diffusion of the pair of substitutional B and a vacancy on Si sites along the (131) twin boundary in C54 TiSi2, with a the shortest axis and c the longest | DFT (PBEsol) (remark: not checked against measurements) | segregation energy from the same defect in bulk TiSi2 (negative if bound) -1.69 eV